First-principles data

| compound | case | theory | remark | result |
|---|---|---|---|---|
| reaction MoI4* + SiCl3* → MoI3* + SiCl3I* on Si-terminated hexagonal MoSi2(10-11) | - | harmonic transition-state theory on optB88-vdW//rev-vdW-DF2 | the same calculation in rev-vdW-DF2 missed its lab check on barriers; the surface itself rearranges; close to its periodic image, so may depend on the cell's size; only an estimate, as no saddle converged; further bonds break past the saddle | log10 of the forward rate coefficient in s⁻¹ per surface site at 200 °C, for unit coverages of the reactants 6.4; log10 of the forward rate coefficient in s⁻¹ per surface site at 300 °C, for unit coverages of the reactants 7.5; log10 of the forward rate coefficient in s⁻¹ per surface site at 400 °C, for unit coverages of the reactants 8.3; log10 of the site-normalized backward rate constant in s⁻¹ at unit coverages, 300 °C 10.5 |
| the reaction CH2NH2* → CH2* + NH2* on Si-terminated PtSi(011) (axes b < a < c) | - | harmonic transition-state theory on optB88-vdW//rev-vdW-DF2 | the same calculation in rev-vdW-DF2 missed its lab check on barriers | log10(k$_1$/s⁻¹), forward step, T = 200 °C 7.0; log10(k$_1$/s⁻¹), forward step, T = 300 °C 8.2; log10(k$_1$/s⁻¹), forward step, T = 400 °C 9.0; log10 of the site-normalized backward rate constant in s⁻¹ at unit coverages, 300 °C 2.4 |
| the reaction CH3Br* → CH3* + Br* on Si-terminated Mo3Si(110) | - | harmonic transition-state theory on rev-vdW-DF2 | this method missed its lab check on barriers | log10(k$_1$/s⁻¹), forward step, T = 200 °C 4.0; log10(k$_1$/s⁻¹), forward step, T = 300 °C 5.6; log10(k$_1$/s⁻¹), forward step, T = 400 °C 6.7; log10 of the site-normalized backward rate constant in s⁻¹ at unit coverages, 300 °C -5.9; log10 of the reactive sticking coefficient at 300 °C -4.8 |
| reaction Ru(EtCp)2* + O* → Ru(EtCp)* + cyclo[C(CH2CH3)(O)CHCHCHCH]* on Ru(0001) | - | harmonic transition-state theory on RPBE//rev-vdW-DF2 | the path may rise further; only an estimate, as no saddle converged | log10 of the forward rate coefficient in s⁻¹ per surface site at 200 °C, for unit coverages of the reactants 0.8; log10 of the forward rate coefficient in s⁻¹ per surface site at 300 °C, for unit coverages of the reactants 2.9; log10 of the forward rate coefficient in s⁻¹ per surface site at 400 °C, for unit coverages of the reactants 4.3; log10 of the site-normalized backward rate constant in s⁻¹ at unit coverages, 300 °C 0.1 |
| surface step AlH$_2$(N(CH$_3$)$_2$)* → AlH(N(CH$_3$)$_2$)* + H* on the Al/Co-terminated CoAl(110) surface | - | harmonic transition-state theory on rev-vdW-DF2 | this method missed its lab check on barriers | log10(k$_1$/s⁻¹), forward step, T = 200 °C 13.0; log10(k$_1$/s⁻¹), forward step, T = 300 °C 13.1; log10(k$_1$/s⁻¹), forward step, T = 400 °C 13.1; log10 of the site-normalized backward rate constant in s⁻¹ at unit coverages, 300 °C 11.7; log10 of the reactive sticking coefficient at 300 °C 0.0 |
| CH$_2$CHCH(CH$_2$)O* → CH$_2$CHCHCH$_2$* + O* on Ir(111) | - | harmonic transition-state theory on optB88-vdW//rev-vdW-DF2 | the same calculation in rev-vdW-DF2 missed its lab check on barriers | log10(k$_1$/s⁻¹), forward step, T = 200 °C 2.8; log10(k$_1$/s⁻¹), forward step, T = 300 °C 4.7; log10(k$_1$/s⁻¹), forward step, T = 400 °C 6.0; log10 of the site-normalized backward rate constant in s⁻¹ at unit coverages, 300 °C 0.7 |
| reaction Ni(Cp)* → Ni(cyclo[CCHCHCHCH])* + H* on Ni-terminated δ-Ni2Si(100) (axes b < a < c) | - | harmonic transition-state theory on optB88-vdW//rev-vdW-DF2 | the same calculation in rev-vdW-DF2 missed its lab check on barriers | log10(k$_1$/s⁻¹), forward step, T = 200 °C 4.2; log10(k$_1$/s⁻¹), forward step, T = 300 °C 5.8; log10(k$_1$/s⁻¹), forward step, T = 400 °C 6.8; log10 of the site-normalized backward rate constant in s⁻¹ at unit coverages, 300 °C 10.9 |
| elementary step Al(CH$_3$)$_2$Cl* + ScI$_3$* → Al(CH$_3$)$_2$ClI* + ScI$_2$* on Al/Sc-terminated Al$_3$Sc(111) | - | harmonic transition-state theory on r2SCAN+rVV10//rev-vdW-DF2 | the same calculation in rev-vdW-DF2 missed its lab check on barriers; only an estimate, as no saddle converged | log10 of the forward rate coefficient in s⁻¹ per surface site at 200 °C, for unit coverages of the reactants -2.5; log10 of the forward rate coefficient in s⁻¹ per surface site at 300 °C, for unit coverages of the reactants 0.1; log10 of the forward rate coefficient in s⁻¹ per surface site at 400 °C, for unit coverages of the reactants 1.8; log10 of the site-normalized backward rate constant in s⁻¹ at unit coverages, 300 °C 9.1 |
| reaction Rh(Me-amd)(CO)2* → Rh(CO)2* + Me-amd* on Rh(111) | Me-amd: N,N'-dimethylacetamidinate | harmonic transition-state theory on rev-vdW-DF2 | this method missed its lab check on barriers | log10(k$_1$/s⁻¹), forward step, T = 200 °C 9.7; log10(k$_1$/s⁻¹), forward step, T = 300 °C 10.1; log10(k$_1$/s⁻¹), forward step, T = 400 °C 10.5; log10 of the site-normalized backward rate constant in s⁻¹ at unit coverages, 300 °C 9.1; log10 of the reactive sticking coefficient at 300 °C 0.0 |
| Al–F bond cleavage in adsorbed Al(N(CH$_3$)$_2$)F to give adsorbed Al(N(CH$_3$)$_2$) and F on Al/Ir-terminated IrAl(110) | - | harmonic transition-state theory on rev-vdW-DF2 | this method missed its lab check on barriers | log10(k$_1$/s⁻¹), forward step, T = 200 °C 0.3; log10(k$_1$/s⁻¹), forward step, T = 300 °C 2.7; log10(k$_1$/s⁻¹), forward step, T = 400 °C 4.4; log10 of the site-normalized backward rate constant in s⁻¹ at unit coverages, 300 °C 11.8 |
| CH$_3$C(CH$_2$)CH$_3$* decomposition to CH$_3$C(CH$_2$)CH$_2$* + H* over Mo/N-terminated β-Mo$_2$N(001) | - | harmonic transition-state theory on optB88-vdW//rev-vdW-DF2 | the same calculation in rev-vdW-DF2 missed its lab check on barriers | log10(k$_1$/s⁻¹), forward step, T = 200 °C 8.8; log10(k$_1$/s⁻¹), forward step, T = 300 °C 9.5; log10(k$_1$/s⁻¹), forward step, T = 400 °C 10.0; log10 of the site-normalized backward rate constant in s⁻¹ at unit coverages, 300 °C 5.4; log10 of the reactive sticking coefficient at 300 °C 0.0 |
| reaction Ti(N(CH3)2)3* → Ti(N(CH3)2)2* + N(CH3)2* on Si-terminated C49-TiSi2(021) (axes a < c < b) | - | harmonic transition-state theory on RPBE//rev-vdW-DF2 | - | log10(k$_1$/s⁻¹), forward step, T = 200 °C 11.9; log10(k$_1$/s⁻¹), forward step, T = 300 °C 12.1; log10(k$_1$/s⁻¹), forward step, T = 400 °C 12.2; log10 of the site-normalized backward rate constant in s⁻¹ at unit coverages, 300 °C 6.8 |
| Al(N(CH$_3$)$_2$)3Cl* decomposition to Al(N(CH$_3$)$_2$)3* + Cl* on the Al termination of Al$_3$Ti(110) | - | harmonic transition-state theory on rev-vdW-DF2 | this method missed its lab check on barriers | log10(k$_1$/s⁻¹), forward step, T = 200 °C 5.5; log10(k$_1$/s⁻¹), forward step, T = 300 °C 7.0; log10(k$_1$/s⁻¹), forward step, T = 400 °C 8.1; log10 of the site-normalized backward rate constant in s⁻¹ at unit coverages, 300 °C 4.1 |
| HCOOH* → CHOH* + O* on Mo(110) precovered with 10.7 F/nm² | 1.12 nm² cell | harmonic transition-state theory on RPBE//rev-vdW-DF2 | the layer rearranges into a higher form than its reference, and a lower one may exist; the layer has a lower arrangement that the search missed; the barrier may be far too high, as the top wasn't joined to the reactant; no saddle, as the path falls straight to the products | log10(k$_1$/s⁻¹), forward step, T = 200 °C 8.2; log10(k$_1$/s⁻¹), forward step, T = 300 °C 9.0; log10(k$_1$/s⁻¹), forward step, T = 400 °C 9.6; log10 of the site-normalized backward rate constant in s⁻¹ at unit coverages, 300 °C -0.3 |
| the reaction CoH* + H* → Co* + H2* on Co(0001) | - | harmonic transition-state theory on r2SCAN+rVV10//rev-vdW-DF2 | the same calculation in rev-vdW-DF2 missed its lab check on barriers; probably too high; only an estimate, as no saddle converged | log10 of the forward rate coefficient in s⁻¹ per surface site at 200 °C, for unit coverages of the reactants 4.6; log10 of the forward rate coefficient in s⁻¹ per surface site at 300 °C, for unit coverages of the reactants 6.3; log10 of the forward rate coefficient in s⁻¹ per surface site at 400 °C, for unit coverages of the reactants 7.6; log10 of the site-normalized backward rate constant in s⁻¹ at unit coverages, 300 °C 11.1 |
| reaction Cu(hfac)2* → Cu(hfac)* + hfac* on Al-terminated θ-CuAl2(001) precovered with 3.8 CH3 per nm² | 1.83 nm² cell, hfac: hexafluoroacetylacetonate | harmonic transition-state theory on rev-vdW-DF2 | this method missed its lab check on clean surfaces' barriers; the surface itself rearranges; it may split as it lands; the saddle has no imaginary mode on a rigid slab; the search may have missed a lower arrangement of the layer; may be too fast, as any rise to the separated fragments isn't counted | log10(k$_1$/s⁻¹), forward step, T = 200 °C 11.0; log10(k$_1$/s⁻¹), forward step, T = 300 °C 11.2; log10(k$_1$/s⁻¹), forward step, T = 400 °C 11.4 |